Computed values

1. Ag$_{2}$BeGeSe$_{4}$ (space group Ama2, orthorhombic): MS-PBEl mean density of states in a window of roughly ±0.4 eV centred on E$_{F}$ 0.383 states/eV per atom
2. N$_{2}$VZr (space group P3m1, trigonal), biaxially strained by -1% in the (0001) plane: rSCAN mean density of states in a window of roughly ±0.4 eV centred on E$_{F}$ 0.594 states/eV per atom
3. GeIr$_{2}$SiZr (space group I4mm, tetragonal), [001] axis strained by -4.5%, remaining dimensions unchanged: SOGGA11 mean density of states in a window of roughly ±0.4 eV centred on E$_{F}$ 0.371 states/eV per atom, ΔE vs. the undeformed cell 38.58 meV per atom, uniaxial tensile stress (negative in compression) -17.30 GPa
4. S$_{5}$Sn$_{3}$Te$_{3}$Ti (space group P3m1, trigonal): rev-vdW-DF2 mean density of states in a window of roughly ±0.4 eV centred on E$_{F}$ 0.441 states/eV per atom
5. HfIrSn (space group Pnma): r2SCAN mean density of states in a window of roughly ±0.4 eV centred on E$_{F}$ 0.440 states/eV per atom, energy difference ΔE with respect to the P-62m phase 185.9 meV per atom
6. Al$_{12}$Cr (space group Im-3, cubic): vdW-DF3-opt2 mean density of states in a window of roughly ±0.4 eV centred on E$_{F}$ 0.409 states/eV per atom
7. AuCuNi$_{2}$Se$_{8}$ (space group C2/m, monoclinic), in the unit cell of Ni$_{2}$CuAuTe$_{8}$: rev-vdW-DF2 mean density of states in a window of roughly ±0.4 eV centred on E$_{F}$ 0.541 states/eV per atom
8. MoGa2 (space group P6222), -1.5% biaxial strain in the (0001) plane: PBEsol mean density of states in a window of roughly ±0.4 eV centred on E$_{F}$ 0.467 states/eV per atom, ΔE vs. the undeformed cell 8.506 meV per atom, average in-plane stress (σ$_{xx}$ + σ$_{yy}$)/2 (tensile > 0) -5.145 GPa